Simulation summary

Pt_4 cluster on uncovered β-Mo2N(001), energetically preferred 3D or upright adsorption geometry by PBEsol -> shortest Pt-Pt bond length in the cluster 2.53 Å, nearest-neighbour distance to surface N 2.03 Å, total Bader charge of the cluster -1.21 e, cluster net spin magnetic moment from Hirshfeld analysis 0.0 μB, E_adh (vs. isolated cluster at its as-adsorbed geometry, positive if bound) 11.16 eV
a 4-atom Pt cluster on Ti(0001), lowest flat-lying form by PBEsol (remark: includes a change of the slab's own moment; the program warned about an electronic state; the slab's magnetism may be an artefact) -> shortest Pt-Pt bond length in the cluster 2.67 Å, nearest-neighbour distance to surface Ti 2.38 Å, cluster net spin magnetic moment from Hirshfeld analysis 0.0 μB, E_adh (vs. isolated cluster at its as-adsorbed geometry, positive if bound) 23.14 eV
a 2-atom Pt cluster on Cu(111), lowest flat-lying form by r2SCAN+rVV10 -> shortest Pt-Pt bond length in the cluster 2.58 Å, nearest-neighbour distance to surface Cu 2.44 Å, total Bader charge of the cluster -0.77 e, cluster net spin magnetic moment from Hirshfeld analysis 0.0 μB, E_adh (vs. isolated cluster at its as-adsorbed geometry, positive if bound) 6.87 eV
Pt_3 cluster on the clean m-HfO2(-111) surface, most stable flat-lying geometry by r2SCAN+rVV10 -> shortest Pt-Pt bond length in the cluster 2.44 Å, nearest-neighbour distance to surface O 2.11 Å, total Bader charge of the cluster -0.14 e, cluster net spin magnetic moment from Hirshfeld analysis 0.0 μB, E_adh (vs. isolated cluster at its as-adsorbed geometry, positive if bound) 4.87 eV